Computed values

r²SCAN run on PbPdLi2 (F-43m, #216) finished: average volume per atom = 17 Å³ per atom
VASP (PBEsol with hybrid band edges) run on ZnTe doped to 10^17 cm⁻³ with phosphorus and grown at 400 °C with the anion chemical potential a fraction 1 of the way from the anion-poor to the anion-rich limit finished: common logarithm of the number of holes per cubic centimeter = 16.96, acceptor ionisation energy = 0.0447 eV, log10 of the compensating charge concentration in cm⁻³ = 13.11, supersaturation Δμ = 0.280 eV